Calculated properties

clean α-Al$_2$O$_3$(0001) slab, surface Al atom (bonded to 3 O, and to C of the adsorbate; 0.4 Å above the adsorbate-free surface's top heavy atom) beside intact adsorbed hexafluorobutadiene, θ = 0.73 nm⁻²
functional: r²SCAN+rVV10
smallest bonded Al–O distance: 1.74 Å
largest bond length d(Al–O): 1.76 Å
d(Al–C_ads): 2.06 Å